Zr3CN2 in P-3m1, no. 164 (+2% biaxial strain in the (0001) plane) was studied in DFT-PBEsol, where its cell parameter a equals 3.319 Å, its lattice constant c equals 7.840 Å, its density ρ equals 6.963 g/cc, its mean nearest-neighbor separation equals 2.304 Å, its shortest center-to-vertex distance in the Zr coordination polyhedron equals 2.293 Å and its longest Zr–neighbour distance in the first coordination sphere equals 2.352 Å.
Within DFT-PBE, chromium(III) vanadate (CrVO4) in P-421m, no. 113 is found to have a cell parameter a of 4.553 Å, a lattice constant c of 5.750 Å, a density ρ of 4.651 g/cc, a mean nearest-neighbor separation of 1.889 Å, a shortest center-to-vertex distance in the Cr coordination polyhedron of 1.933 Å and a longest Cr–neighbour distance in the first coordination sphere of 1.961 Å.
Within DFT-r2SCAN, IrHf2NbO8 in Cmm2 is found to have a cell parameter a of 6.742 Å, a cell length b of 6.761 Å, a lattice constant c of 6.279 Å, a density ρ of 8.936 g/cc and a mean nearest-neighbor separation of 2.012 Å.
MnCoGa2 in I4/mmm, no. 139 was studied in DFT-PBEsol, where its cell parameter a equals 3.875 Å, its lattice constant c equals 6.605 Å, its density ρ equals 8.480 g/cc, its mean nearest-neighbor separation equals 2.546 Å, its shortest center-to-vertex distance in the Co coordination polyhedron equals 2.546 Å and its longest Co–neighbour distance in the first coordination sphere equals 2.740 Å.
Ti2NbCo9 in Cmmm, no. 65 (+1.2% uniaxial strain along [100]) was studied in DFT-r2SCAN, where its cell parameter a equals 5.097 Å, its cell length b equals 15.11 Å, its lattice constant c equals 3.540 Å, its density ρ equals 8.761 g/cc, its mean nearest-neighbor separation equals 2.500 Å and its shortest center-to-vertex distance in the Nb coordination polyhedron equals 2.535 Å.
Within DFT-PBEsol, TaCrN2 in P3m1, no. 156 (spins ferromagnetic) is found to have a cell parameter a of 3.119 Å, a lattice constant c of 5.420 Å, a density ρ of 9.493 g/cc and a mean nearest-neighbor separation of 1.909 Å.
Ba2HfZrTe6 in P-3m1, no. 164 (at 3 GPa) was studied in DFT-PBE, where its cell parameter a equals 7.617 Å, its lattice constant c equals 6.445 Å, its density ρ equals 6.717 g/cc and its mean nearest-neighbor separation equals 3.046 Å.
Within DFT-r2SCAN, TaNbAsP in Imm2, no. 44 (+0.8% uniaxial strain along [010]) is found to have a cell parameter a of 3.355 Å, a cell length b of 3.442 Å, a lattice constant c of 11.55 Å, a density ρ of 9.453 g/cc, a mean nearest-neighbor separation of 2.557 Å and a shortest center-to-vertex distance in the Ta coordination polyhedron of 2.566 Å.
Within DFT-PBE, Ag2As2S3TeSe2 in Cm, no. 8 is found to have a cell parameter a of 10.38 Å, a cell length b of 8.177 Å, a lattice constant c of 8.100 Å, a density ρ of 4.349 g/cc, a mean nearest-neighbor separation of 2.427 Å and an angle between the a and c axes of the conventional cell of 123.9 degrees.
Lu4Ti3O12 in R-3, no. 148 (at 8 GPa) was studied in DFT-r2SCAN, where its cell parameter a equals 5.339 Å, its lattice constant c equals 24.58 Å, its density ρ equals 8.500 g/cc, its mean nearest-neighbor separation equals 1.970 Å, its shortest center-to-vertex distance in the O coordination polyhedron equals 1.896 Å and its longest O–neighbour distance in the first coordination sphere equals 2.192 Å.
CoNi2TeO6 in R3, no. 146 (+1.5% biaxial strain in the (0001) plane) was studied in DFT-PBE, where its cell parameter a equals 5.242 Å, its lattice constant c equals 13.76 Å, its density ρ equals 6.084 g/cc, its mean nearest-neighbor separation equals 2.023 Å, its shortest center-to-vertex distance in the Te coordination polyhedron equals 2.023 Å and its longest Te–neighbour distance in the first coordination sphere equals 2.027 Å.
Within DFT-PBEsol, MgCd3S2Se2 in Cm is found to have a cell parameter a of 13.90 Å, a cell length b of 4.187 Å, a lattice constant c of 7.230 Å, a density ρ of 4.679 g/cc, a mean nearest-neighbor separation of 2.529 Å and an angle between the a and c axes of the conventional cell of 100.1 degrees.
Dy3Ni2As2P2 in C2/c was studied in DFT-PBE, where its cell parameter a equals 11.60 Å, its cell length b equals 9.491 Å, its lattice constant c equals 6.494 Å and its angle between the a and c axes of the conventional cell equals 101.9 degrees.
VMoC2 in P4/mmm (+1.5% biaxial strain in the (110) plane) was studied in DFT-PBE, where its cell parameter a equals 3.039 Å, its lattice constant c equals 4.331 Å, its density ρ equals 7.096 g/cc, its mean nearest-neighbor separation equals 2.126 Å, its shortest center-to-vertex distance in the C coordination polyhedron equals 2.126 Å and its longest C–neighbour distance in the first coordination sphere equals 2.172 Å.
Ga2SeS in P-6m2, no. 187 (-0.5% biaxial strain in the (0001) plane) was studied in PBE+D3(BJ), where its cell parameter a equals 3.663 Å, its lattice constant c equals 15.66 Å, its density ρ equals 4.571 g/cc, its mean nearest-neighbor separation equals 2.402 Å, its shortest center-to-vertex distance in the S coordination polyhedron equals 2.363 Å and its longest S–neighbour distance in the first coordination sphere equals 2.363 Å.
Cd3Mn2Te5 in R-3m, no. 166 (no spin) was studied in DFT-PBEsol, where its cell parameter a equals 4.043 Å, its lattice constant c equals 48.85 Å, its density ρ equals 7.820 g/cc and its mean nearest-neighbor separation equals 2.779 Å.
Ni6MoO12 in R-3, no. 148 was studied in PBE+U, where its cell parameter a equals 9.094 Å and its lattice constant c equals 8.108 Å.
Within DFT-PBEsol, TiNbSi2 in Cmmm, no. 65 (-2.4% biaxial strain in the (001) plane) is found to have a cell parameter a of 3.450 Å, a cell length b of 4.377 Å, a lattice constant c of 7.703 Å, a density ρ of 5.623 g/cc, a mean nearest-neighbor separation of 2.566 Å and a shortest center-to-vertex distance in the Si coordination polyhedron of 2.547 Å.
Within DFT-PBEsol, GaAlO3 in R3, no. 146 (+1% biaxial strain in the (0001) plane) is found to have a cell parameter a of 4.962 Å, a lattice constant c of 13.75 Å, a density ρ of 4.918 g/cc, a mean nearest-neighbor separation of 1.892 Å, a shortest center-to-vertex distance in the Al coordination polyhedron of 1.863 Å and a longest Al–neighbour distance in the first coordination sphere of 2.019 Å.
Within DFT-r2SCAN, Ba3HfTi2O9 in P4mm is found to have a cell parameter a of 4.069 Å, a lattice constant c of 12.14 Å, a density ρ of 6.857 g/cc and a mean nearest-neighbor separation of 2.157 Å.
Within DFT-PBE, rock-salt CaSe in Fm-3m is found to have a cell parameter a of 5.958 Å, a density ρ of 3.739 g/cc and a mean nearest-neighbor separation of 2.979 Å. In the lab, CaSe (Fm-3m) shows a = 5.927 Å and a density of 3.806 g/cm³.
Within DFT-PBE, Cd3AlGaSnO8 in Cm, no. 8 (-1% biaxial strain in the (010) plane) is found to have a cell parameter a of 18.16 Å, a cell length b of 3.408 Å, a lattice constant c of 5.904 Å, a density ρ of 6.235 g/cc, a mean nearest-neighbor separation of 2.016 Å and a shortest center-to-vertex distance in the Al coordination polyhedron of 1.872 Å.
Within DFT-PBE, rubidium tetrachloropalladate(II) (Rb2PdCl4) in P4/mmm, no. 123 (+0.8% biaxial strain in the (001) plane) is found to have a cell parameter a of 7.395 Å, a lattice constant c of 4.415 Å, a density ρ of 2.883 g/cc, a mean nearest-neighbor separation of 2.650 Å, a shortest center-to-vertex distance in the Pd coordination polyhedron of 2.336 Å and a longest Pd–neighbour distance in the first coordination sphere of 2.336 Å. Experimentally, unstrained Rb2PdCl4 (tetragonal, P4/mmm) has a = 7.27 Å (X-ray diffraction).
Fe2Al in Cmmm was studied in DFT-PBEsol, where its cell parameter a equals 4.021 Å, its cell length b equals 6.989 Å, its lattice constant c equals 2.518 Å, its density ρ equals 6.509 g/cc and its mean nearest-neighbor separation equals 2.386 Å.